Simulation summary

PBEsol+D3 predicts that La$_{2}$MgSiO$_{6}$ (R$\bar{3}$) has a volume of 10.9 Å3/atom. MACE-MPA-0 (machine-learned potential) gives ordered ZnTe$_{0.5}$Se$_{0.5}$ (P$\bar{4}$m2) a volume of 26.7 Å3/atom. HSE06 hybrid DFT gives IrVGe (P$\bar{4}$2m) (using the TaIrGe cell parameters) a computed band gap E$_{g}$ of 0.74 eV. DFT (PBEsol) predicts that Fe$_{5}$Ge (P$\bar{3}$m1) (+0.5% equibiaxial strain in (11$\bar{2}$0)) has a magnetic moment per atom of 1.66 μB/atom. HSE06 hybrid DFT predicts that Ga$_{2}$B$_{3}$N$_{5}$ (Cm) (-0.75% equibiaxial strain in (010)) has a computed band gap E$_{g}$ of 4.34 eV. HSE06+BSE predicts that BiGaO3 (P4mm) has a refractive index at λ = 589 nm from the Bethe–Salpeter equation of 2.514. HSE06 hybrid DFT gives GdSH (P$\bar{6}$m2) (remark: doubtful: it includes the strain energy of another functional's geometry) a formation energy of -1.66 eV atom⁻¹. PET-MAD-S 1.6 (machine-learned potential) predicts that Ti2InN (P63/mmc) (-0.8% biaxial strain in the (10-10) plane) has a volume of 14.3 Å3/atom. LC-ωPBE predicts that TaCsAs$_{2}$O$_{8}$ (C2/m) (ε$_{biax}$ = +1% in the (010) plane, all other strains zero) has a computed band gap E$_{g}$ of 10.84 eV. r2SCAN meta-GGA gives NbRb$_{2}$Br$_{6}$ (C2/m) a volume of 33.1 Å3/atom. HSE06 hybrid DFT gives Pb$_{4}$Ni$_{3}$Pt$_{2}$ (P3m1) (-2.25% equibiaxial strain in (0001)) a computed band gap E$_{g}$ of 0.00 eV. DFT (PBEsol) predicts that AgTeS$_{2}$ (Pmn2$_{1}$) (+2% equibiaxial strain in (010)) has a volume of 23.8 Å3/atom.